First-principles data

Within DFT (r2SCAN), Br substituting for I (site 2 of 2) in a sheet of Bi2SSeI2 (1 in 12) (remark: doubtful) is found to have an electron affinity χ of 4.5 eV. pyrite-type SiN2(001) (4.4 Å film) was studied in WC, where its electron affinity χ equals 2.8 eV.